{"compound": "Sr2WN3", "space_group": "C2/c", "method": "DFT-r2SCAN", "Vzz(W) [×10²¹ V/m²]": -32.6, "quadrupole asymmetry parameter for tungsten": 0.18}
{"compound": "Na4MgNp3N8", "space_group": "R-3m", "method": "DFT-r2SCAN", "Vzz(Mg) [×10²¹ V/m²]": 1.12, "quadrupole asymmetry parameter for magnesium": 0.00, "magnitude of the Mg quadrupole coupling constant [MHz]": 5.38, "highest nuclear quadrupole resonance frequency of magnesium [MHz]": 1.61}
{"compound": "Zr2As2TeSe", "space_group": "Imm2", "method": "DFT-r2SCAN", "Vzz(As) [×10²¹ V/m²]": 22.6, "quadrupole asymmetry parameter for arsenic": 0.28, "magnitude of the As quadrupole coupling constant [MHz]": 170, "highest nuclear quadrupole resonance frequency of arsenic [MHz]": 86.2, "Vzz(Te) [×10²¹ V/m²]": 14.7, "quadrupole asymmetry parameter for tellurium": 0.25}
{"compound": "K₂Cd₃Br₈", "space_group": "C2/m", "method": "r2SCAN+rVV10", "Vzz(K) [×10²¹ V/m²]": -1.36, "quadrupole asymmetry parameter for potassium": 0.15, "magnitude of the K quadrupole coupling constant [MHz]": 1.98, "highest nuclear quadrupole resonance frequency of potassium [MHz]": 0.995}
{"compound": "BaAl₄As₂O₁₂", "space_group": "I4/m", "method": "DFT-r2SCAN", "Vzz(Ba) [×10²¹ V/m²]": 16.1, "quadrupole asymmetry parameter for barium": 0.00, "magnitude of the Ba quadrupole coupling constant [MHz]": 91.9, "highest nuclear quadrupole resonance frequency of barium [MHz]": 45.9, "Vzz(Al) [×10²¹ V/m²]": 0.53, "quadrupole asymmetry parameter for aluminum": 0.90}
{"compound": "Mn2VO5", "space_group": "C2/c", "method": "r2SCAN+U", "Vzz(V) [×10²¹ V/m²]": 2.47, "quadrupole asymmetry parameter for vanadium": 0.27, "magnitude of the V quadrupole coupling constant [MHz]": 3.10, "highest nuclear quadrupole resonance frequency of vanadium [MHz]": 0.660}
{"compound": "Cs₂NaLi₃As₂", "space_group": "Pm", "method": "r2SCAN+rVV10", "Vzz(Na) [×10²¹ V/m²]": 2.48, "quadrupole asymmetry parameter for sodium": 0.04, "magnitude of the Na quadrupole coupling constant [MHz]": 6.24, "highest nuclear quadrupole resonance frequency of sodium [MHz]": 3.12}
{"compound": "KCo₂SbCl₈", "space_group": "R3̄", "method": "r2SCAN+U+rVV10", "Vzz(K) [×10²¹ V/m²]": 0.59, "quadrupole asymmetry parameter for potassium": 0.00, "magnitude of the K quadrupole coupling constant [MHz]": 0.863, "highest nuclear quadrupole resonance frequency of potassium [MHz]": 0.431, "Vzz(Co) [×10²¹ V/m²]": 0.85, "quadrupole asymmetry parameter for cobalt": 0.00}
{"compound": "CoGa₂TiO₆", "space_group": "R3", "method": "r2SCAN+U", "Vzz(Co) [×10²¹ V/m²]": 9.75, "quadrupole asymmetry parameter for cobalt": 0.00, "magnitude of the Co quadrupole coupling constant [MHz]": 99.1, "highest nuclear quadrupole resonance frequency of cobalt [MHz]": 21.2, "Vzz(Ti) [×10²¹ V/m²]": 2.77, "quadrupole asymmetry parameter for titanium": 0.00}
{"compound": "Cu2ZnInSe4", "space_group": "I-42m", "method": "DFT-r2SCAN", "Vzz(Se) [×10²¹ V/m²]": 10.5, "quadrupole asymmetry parameter for selenium": 0.42}
{"compound": "SrNiAl4", "space_group": "Cmcm", "method": "DFT-r2SCAN", "Vzz(Sr) [×10²¹ V/m²]": 4.51, "quadrupole asymmetry parameter for strontium": 0.47, "magnitude of the Sr quadrupole coupling constant [MHz]": 33.3, "highest nuclear quadrupole resonance frequency of strontium [MHz]": 5.45, "Vzz(Ni) [×10²¹ V/m²]": -1.29, "quadrupole asymmetry parameter for nickel": 0.71}
{"compound": "HfCrAl₅", "space_group": "P4/mmm", "method": "DFT-r2SCAN", "Vzz(Hf) [×10²¹ V/m²]": -11.8, "quadrupole asymmetry parameter for hafnium": 0.00, "magnitude of the Hf quadrupole coupling constant [MHz]": 959, "highest nuclear quadrupole resonance frequency of hafnium [MHz]": 206, "Vzz(Cr) [×10²¹ V/m²]": -0.48, "quadrupole asymmetry parameter for chromium": 0.00}
{"compound": "NaAg₂HCl₄", "space_group": "Fmm2", "method": "DFT-r2SCAN", "Vzz(Na) [×10²¹ V/m²]": -0.55, "quadrupole asymmetry parameter for sodium": 0.90, "magnitude of the Na quadrupole coupling constant [MHz]": 1.38, "highest nuclear quadrupole resonance frequency of sodium [MHz]": 0.779, "Vzz(Ag) [×10²¹ V/m²]": 4.95, "quadrupole asymmetry parameter for silver": 0.52}
{"compound": "Sr₂Au₂SbP", "space_group": "P6̄m2", "method": "r2SCAN+rVV10", "Vzz(Sr) [×10²¹ V/m²]": -0.01, "Vzz(Sb) [×10²¹ V/m²]": -14.7, "quadrupole asymmetry parameter for antimony": 0.00, "magnitude of the Sb quadrupole coupling constant [MHz]": 192, "highest nuclear quadrupole resonance frequency of antimony [MHz]": 57.7, "Vzz(P) [×10²¹ V/m²]": -8.82}
{"compound": "YbAcON", "space_group": "Pca2₁", "method": "DFT-r2SCAN", "Vzz(Ac) [×10²¹ V/m²]": -20.1, "quadrupole asymmetry parameter for actinium": 0.61, "Vzz(O) [×10²¹ V/m²]": 0.47, "quadrupole asymmetry parameter for oxygen": 0.55, "magnitude of the O quadrupole coupling constant [MHz]": 0.292, "highest nuclear quadrupole resonance frequency of oxygen [MHz]": 0.083}
{"compound": "RbKCoBr4", "space_group": "P21/m", "method": "r2SCAN+U+rVV10", "Vzz(Rb) [×10²¹ V/m²]": -1.40, "quadrupole asymmetry parameter for rubidium": 0.42, "magnitude of the Rb quadrupole coupling constant [MHz]": 4.53, "highest nuclear quadrupole resonance frequency of rubidium [MHz]": 2.33, "Vzz(K) [×10²¹ V/m²]": -1.03, "quadrupole asymmetry parameter for potassium": 0.54}